Simulation summary

At the RPBE level, the (010) surface of BeS [Cc] shows a RPBE E_ads(H2, molecular) of -0.06 eV.

According to RPBE, the (100) surface of Co2GaGe [P21] has a RPBE E_ads(H2, molecular) of -0.45 eV.